| Formula | System | Method | Remark | Result |
|---|---|---|---|---|
| amorphous In-Ga-Zn-O (In:Ga:Zn = 2:1:1) | O atom (bonded to 1 In, 1 Ga and 1 Zn; 1.80 Å from the defect) at interstitial H (charge +1; as a hydroxyl; nearest metals Zn at 2.5 Å, In at 2.5 Å, Ga at 2.7 Å, In at 2.7 Å and In at 2.9 Å) | r²SCAN | such values missed their lab check; a learned potential made the glass; includes a lasting rearrangement of the glass | NQCC C_Q for ¹⁷O 4.65 MHz; η (EFG) 0.85 |
| the gas-phase dissociative electron attachment e⁻ + PdCpH → PdCp + H⁻ | - | r²SCAN-D4//ωB97X-D3(BJ) | not checked against measurements; a structure keeps a stray imaginary mode | thermochemical reaction threshold ΔE(0 K) 1.95 eV |